Computed values

r2SCAN run on a-In–Ga–Zn–O with cation ratio In:Ga:Zn = 1:1:4, Ga atom (bonded to 5 O; 2.98 Å from the defect) at interstitial H (charge -1; as a hydroxyl; nearest metals Zn at 2.5 Å, In at 2.5 Å, Zn at 2.6 Å, Zn at 2.6 Å and In at 2.7 Å) (remark: such values missed their lab check; a learned potential made the glass; it may ionize in a larger cell; metals trap two of the electrons, and in HSE06 such forms are almost never as stable as charge +1; includes a lasting rearrangement of the glass; the sign means little, as η is near 1) finished: gallium-71 quadrupolar coupling C_Q = -21.3 MHz, EFG asymmetry parameter η = 0.98
a collision-limit estimate on ωB97M-V//PBE0-D3(BJ) run on gas-phase reaction Sr(acnac)2 → Sr(acnac) + acnac, acnac: 4-methylamino-3-penten-2-onato (remark: not checked against measurements) finished: log10 of the upper limit to the high-pressure-limit rate constant (s⁻¹) at 200 °C = -28.8, log10 of the upper limit to the high-pressure-limit rate constant (s⁻¹) at 300 °C = -20.2, log10 of the upper limit to the high-pressure-limit rate constant (s⁻¹) at 400 °C = -14.2
r2SCAN-D4/SMD//B3LYP-D4 run on Si(GeH3)(SiH3)2-H + HF (Si-H cleavage in water, SiGe cluster model), 3 further explicit waters, etchant at 1 mol/L, associative path (remark: this method missed its lab check; the change with temperature is unreliable) finished: decadic logarithm of the Eyring–Polanyi rate per bond in s⁻¹ at 80 °C with etchant at 1 mol dm⁻³ = -0.1
DD-r2SCAN run on fluorite CaF2, V_{F}, in its lowest form at each charge (remark: not checked against measurements) finished: diagonal component of the isotropic elastic dipole tensor, P11 = P22 = P33 (charge state -1, EF at VBM, positive for lattice expansion) = 5.4 eV
r2SCAN + a Boltzmann size-effect model run on fcc Ca (Fm-3m), (110) top surface, current along [1-10], single crystal with fully diffuse surfaces (remark: not checked against measurements) finished: ρ(295 K) of a square wire, w = h = 5 nm = 30.6 micro-ohm cm, ρ(295 K) of a square wire, w = h = 10 nm = 18.4 micro-ohm cm, ρ(295 K) of a square wire, w = h = 20 nm = 12.1 micro-ohm cm
HSE06 run on α-quartz SiO2, V_{Si}-H_{i} associate, charge 0, spin 1/2, about C1 symmetry, nucleus: Si with 4 O at 1.60 to 1.62 Å, 3.6 Å from the atom with the most spin finished: Voronoi spin population of the atom = 0.000 electrons
RPBE on r2SCAN+rVV10 geometries run on single Ru adatom on free-standing pristine monolayer 1H-MoS2 under 2% biaxial tensile strain (remark: the same calculation in r2SCAN+rVV10 missed its lab check) finished: binding energy at the most stable site, relative to the free atom (positive = bound) = 2.36 eV, energy at the top of the pass-through barrier, relative to the atom far from the sheet = 0.12 eV
r2SCAN+rVV10 run on free-standing (100) slab of polar orthorhombic (Pca21) HfO2 with 6 cation layers, polar axis c, with 1 NH3 taken up on each face per 25 Å² cell (remark: not checked against measurements; sensitive to the arrangement of H) finished: cation interlayer distance d_1,2, counted from the higher-vacuum-level face = 2.615 Å, cation interlayer distance d_2,3, counted from the higher-vacuum-level face = 2.625 Å, cation interlayer distance d_3,4, counted from the higher-vacuum-level face = 2.623 Å, cation interlayer distance d_4,5, counted from the higher-vacuum-level face = 2.631 Å, cation interlayer distance d_5,6, counted from the higher-vacuum-level face = 2.646 Å
B2GP-PLYP-D3(BJ)//ωB97X-D3(BJ) run on gas-phase ion-pair formation e⁻ + FeCpMe(CO) → FeCp(CO)⁺ + CH3⁻ + e⁻ (remark: not checked against measurements; a ground state's spin is unsure) finished: thermochemical threshold at 0 K = 9.11 eV
RPBE ΔSCF on r2SCAN+rVV10 geometries run on gaseous trifluoroacetylacetone (enol) (Htfac), C atom (bonded to 3 F and C), isolated molecule finished: C 1s binding energy (referenced to the vacuum level, calibrated to one measured line) = 297.83 eV, ΔEB(C 1s) relative to C bound to 4 H in CH4(g) = 6.99 eV
ωB97M-V/C-PCM//B3LYP-D4 run on cleavage of the Al-O bond in Al(OH)2(H2O)-OSi(OH)3 (a model cluster for Al silicate) by aqueous HCl, 3 further explicit waters, etchant at 1 mol/L, its parts already together, a path on which the metal first binds the new group (remark: this method missed its lab check; includes the metal's uptake of water; the metal may hold too few waters; forms with a further bridge, which can be much lower, were left out) finished: ΔG of the reactant complex vs. separated reactants (25 °C) = -29.9 kJ/mol, first transition-state free energy referenced to the reactants at infinite separation (aluminum–chlorine bond formation, 25 °C) = -27.8 kJ/mol, Gibbs free energy of the first intermediate (bond intact, new non-water ligand on the metal) relative to the separated reactants at 25 °C = -39.3 kJ/mol, ΔG of TS2 vs. separated reactants (H transfer, 25 °C) = -2.9 kJ/mol, free energy of intermediate 2, with the bond unbroken and a new non-aqua ligand on the metal centre, relative to the isolated reactants at 25 °C = -15.0 kJ/mol, G(TS3, Al-O breaking) − ΣG(isolated reactants) at 25 °C = 1.4 kJ/mol
r2SCAN run on amorphous oxide of In and Ga in the atomic ratio 1:1, In atom (neighbours O at 2.06, 2.12, 2.17, 2.19, 2.30 and 2.45 Å; nearest metal In at 3.16 Å; 5.32 Å from the defect) at an O vacancy (charge +1; the missing O was bonded to 2 In and 1 Ga; nearest metals In at 2.0 Å, Ga at 3.1 Å, In at 3.1 Å, Ga at 3.2 Å and Ga at 3.2 Å) (remark: a learned potential made the glass; this form is never the stable one in HSE06) finished: local s spin magnetization inside the PAW sphere = 0.002 electrons, spin-up minus spin-down p occupancy of the atom's PAW sphere = 0.000 electrons, d-orbital spin population in the atom's PAW sphere = 0.000 electrons
ωB97M-V/SMD//B3LYP-D4 with no outer waters run on aqueous conversion of [Ce(C6H4O2)(OH)(H2O)4] (distorted pentagonal bipyramidal, doublet, ligand bound by 2 phenolic O) to [Ce(C6H4O2)(OH)(H2O)3] (trigonal prismatic, doublet, ligand bound by 2 phenolic O), balanced by liquid water; ligand, in any protonation state: catecholate (remark: not checked against measurements) finished: standard-state Gibbs free energy change (25 °C) = -3.7 kJ/mol
r2SCAN + spin-orbit coupling run on LuRh4B4 (P42/nmc), r2SCAN structure finished: ballistic conductance per unit area across the (001) plane = 0.443 ×10¹⁵ S/m², ballistic conductance per unit area across the (100) plane = 0.520 ×10¹⁵ S/m², ballistic conductance per unit area across the (110) plane = 0.498 ×10¹⁵ S/m², ballistic conductance per unit area across the (101) plane = 0.538 ×10¹⁵ S/m², ballistic conductance per unit area across the (111) plane = 0.526 ×10¹⁵ S/m²
r2SCAN+rVV10 with PBEsol's Born charges and ε∞ run on Ruddlesden–Popper (RP) compound Ba4Sn3O10, stress-free, space group I4/mmm, the ideal Ruddlesden-Popper cell's axes a ≤ b, single domain at 0 K and fixed strain finished: εa(0) = 18.5, static εr along b = 18.5, static εr along c = 15.0
HSE06 on r2SCAN geometries run on amorphous oxide of In and Zn in the atomic ratio 1:5, Zn atom (bonded to 4 O; 3.39 Å from the defect) at interstitial H (charge -1; as a hydroxyl; nearest metals In at 2.3 Å, Zn at 2.4 Å, Zn at 2.5 Å, Zn at 2.5 Å and Zn at 2.6 Å) (remark: such values missed their lab check; a learned potential made the glass; metals trap two of the electrons, and in HSE06 such forms are almost never as stable as charge +1; the sign means little, as η is near 1) finished: C_Q(⁶⁷Zn) = -24.8 MHz